crystal & space group & system & functional & remark & result \\
\hline
cadmium zinc selenide (Cd₂ZnSe₃) & Cc, monoclinic & - & HSE & - & mean atomic volume 26.9 Å3/atom \\
YLuV2Se8 & I-4 & -0.75% biaxial strain in the (001) plane & PET-MAD-S 1.6 (machine-learned potential) & - & E(ε) − E(0) 0.829 meV atom⁻¹; mean in-plane stress (negative in compression) -0.716 GPa \\
Ca6MgCd3Al2 & I4mm & - & SevenNet-0 (machine-learned potential) & - & lowest zone-center optical phonon frequency (negative if imaginary) -77.77 cm^-1 \\
yttrium indium gallium nitride (YIn₃GaN₅) & R3m, rhombohedral & - & DD-r²SCANH & - & calculated minimum vertical band gap 1.346 eV \\
LiBa2AgSb2 & P-6m2 & - & PET-MAD-S 1.6 (machine-learned potential) & without LO-TO splitting & highest Γ-point phonon frequency 327 cm^-1 \\
Sc₅Co₄Pt intermetallic & P4/mmm, tetragonal & - & r²SCAN & without LO-TO splitting & highest Γ-point phonon frequency 307 cm^-1 \\
magnesium cadmium zinc sulfide (Mg₂CdZnS₄) & R3m, rhombohedral & - & GGA-PBEsol & - & elastic-constant Debye temperature T_D 292.8 K \\
Mg2Zn3SSe4 & R3m & +1.6% biaxial strain in the (10-10) plane & HSE & - & calculated minimum vertical band gap 2.462 eV; E(ε) − E(0) 3.757 meV atom⁻¹; mean in-plane stress (negative in compression) 1.569 GPa \\